harmonic transition-state theory on RPBE//rev-vdW-DF2 gives the elementary step Si2* → 2Si* on the Ru(10-15) surface (remark: an adsorbate's atoms are at most weakly bonded to each other) a lg(k_fwd/s⁻¹) at 200 °C of 5.0, a lg(k_fwd/s⁻¹) at 300 °C of 6.3 and a lg(k_fwd/s⁻¹) at 400 °C of 7.3. harmonic transition-state theory on r2SCAN+rVV10//rev-vdW-DF2 gives the reaction CH3NH2* → CH2NH2* + H* on Mo(110) (remark: the same calculation in rev-vdW-DF2 missed its lab check on barriers) a lg(k_fwd/s⁻¹) at 200 °C of 6.0, a lg(k_fwd/s⁻¹) at 300 °C of 7.1, a lg(k_fwd/s⁻¹) at 400 °C of 7.8, a log10 kb (s⁻¹ per site, unit coverages) at 300 °C of 0.8 and a log10 of the reactive sticking coefficient at 300 °C of 0.0.